Computed values

* (11-20)-oriented rhombohedral SrNiH6 surface [R-3m], film 11.6 angstroms in thickness: BEEF-vdW electron affinity 4.0 eV